First-principles data

Al3AsP2 [I-4m2, no. 119], at 2 GPa
functional: PET-MAD-S 1.6 (machine-learned potential)
atomic volume: 20.8 Å^3/atom

AsEu2P3Pd4 [Amm2, no. 38]
functional: DFT-PBEsol
atomic volume: 17.1 Å^3/atom

GePd3 [Pm-3m, no. 221]
functional: DFT-r2SCAN
atomic volume: 14.8 Å^3/atom

HfTiTa8Mo2 [P-1]
functional: DFT-HSE06
atomic volume: 17.9 Å^3/atom